First-principles data

Crystal, Symmetry, Functional, Result, lab value
benitoite-type BaSi4O9, -, r2SCAN meta-GGA, bandgap temperature coefficient dE_g/dT at 300 K -0.82 meV/K; zero-point motion correction to the bandgap -654 meV; band-gap renormalisation ΔEg at T = 300 K -799 meV; thermal shift of the energy gap on going from 0 to 300 K -145 meV; average electronic dielectric constant 2.80, -
Ga2SbAs, I-42d, r2SCAN meta-GGA, fixed-lattice el-ph contribution to dE_g/dT at 300 K -0.21 meV/K; band gap ZPR at fixed lattice parameters -24 meV; constant-volume vibrational band-gap renormalisation at 300 K -71 meV, -
BeBr2, Ibam, r2SCAN meta-GGA, fixed-lattice el-ph contribution to dE_g/dT at 300 K -0.51 meV/K; band gap ZPR at fixed lattice parameters -253 meV; constant-volume vibrational band-gap renormalisation at 300 K -340 meV, -
CuAu-ordered InGaP2, P-4m2, r2SCAN meta-GGA, fixed-lattice el-ph contribution to dE_g/dT at 300 K -0.28 meV/K; band gap ZPR at fixed lattice parameters -50 meV; constant-volume vibrational band-gap renormalisation at 300 K -110 meV, -
In3AlO6, R-3, r2SCAN meta-GGA, lattice dilation term of the bandgap temperature coefficient at 300 K -0.15 meV/K; implicit (lattice dilation) part of the zero-point bandgap correction -54 meV; thermal expansion (TE) correction to the static-lattice bandgap at 300 K -78 meV, -
Sr3Al2As4, C2/c, r2SCAN meta-GGA, fixed-lattice el-ph contribution to dE_g/dT at 300 K -0.31 meV/K; band gap ZPR at fixed lattice parameters -76 meV; constant-volume vibrational band-gap renormalisation at 300 K -138 meV, -
wurtzstannite Cu2ZnSiSe4, -, r2SCAN meta-GGA, fixed-lattice el-ph contribution to dE_g/dT at 300 K -0.14 meV/K; band gap ZPR at fixed lattice parameters -42 meV; constant-volume vibrational band-gap renormalisation at 300 K -67 meV, -
Ga4GeSb2Se, I-42m, r2SCAN meta-GGA, lattice dilation term of the bandgap temperature coefficient at 300 K -0.12 meV/K; implicit (lattice dilation) part of the zero-point bandgap correction -18 meV; thermal expansion (TE) correction to the static-lattice bandgap at 300 K -42 meV, -
Cd7ZnTe8, F-43m, r2SCAN meta-GGA, fixed-lattice el-ph contribution to dE_g/dT at 300 K -0.26 meV/K; band gap ZPR at fixed lattice parameters -38 meV; constant-volume vibrational band-gap renormalisation at 300 K -101 meV, -
luzonite-type InGa3As4, -, r2SCAN meta-GGA, lattice dilation term of the bandgap temperature coefficient at 300 K -0.11 meV/K; implicit (lattice dilation) part of the zero-point bandgap correction -25 meV; thermal expansion (TE) correction to the static-lattice bandgap at 300 K -41 meV, -
zinc-blende BP, -, r2SCAN meta-GGA, fixed-lattice el-ph contribution to dE_g/dT at 300 K -0.14 meV/K; band gap ZPR at fixed lattice parameters -109 meV; constant-volume vibrational band-gap renormalisation at 300 K -127 meV, -
Ba5Nb4O15, P-3m1, r2SCAN meta-GGA, fixed-lattice el-ph contribution to dE_g/dT at 300 K -0.48 meV/K; band gap ZPR at fixed lattice parameters -522 meV; constant-volume vibrational band-gap renormalisation at 300 K -589 meV, -
chalcopyrite InGaAs2, -, r2SCAN meta-GGA, bandgap temperature coefficient dE_g/dT at 300 K -0.30 meV/K; zero-point motion correction to the bandgap -50 meV; band-gap renormalisation ΔEg at T = 300 K -109 meV; thermal shift of the energy gap on going from 0 to 300 K -59 meV; average electronic dielectric constant 12.20, -
α-P3N5, C2/c, r2SCAN meta-GGA, fixed-lattice el-ph contribution to dE_g/dT at 300 K -0.42 meV/K; band gap ZPR at fixed lattice parameters -499 meV; constant-volume vibrational band-gap renormalisation at 300 K -558 meV, -
Ruddlesden-Popper Sr2TiO4, I4/mmm, r2SCAN meta-GGA, lattice dilation term of the bandgap temperature coefficient at 300 K -0.06 meV/K; implicit (lattice dilation) part of the zero-point bandgap correction -12 meV; thermal expansion (TE) correction to the static-lattice bandgap at 300 K -25 meV, -
chalcopyrite CdSiAs2, -, r2SCAN meta-GGA, bandgap temperature coefficient dE_g/dT at 300 K -0.43 meV/K; zero-point motion correction to the bandgap -73 meV; band-gap renormalisation ΔEg at T = 300 K -161 meV; thermal shift of the energy gap on going from 0 to 300 K -88 meV; average electronic dielectric constant 11.40, electronic permittivity 11.6 (in the basal plane)
wurtzite-stannite Cu2HgSiSe4, -, r2SCAN meta-GGA, bandgap temperature coefficient dE_g/dT at 300 K -0.07 meV/K; zero-point motion correction to the bandgap -42 meV; band-gap renormalisation ΔEg at T = 300 K -49 meV; thermal shift of the energy gap on going from 0 to 300 K -7 meV; average electronic dielectric constant 10.50, -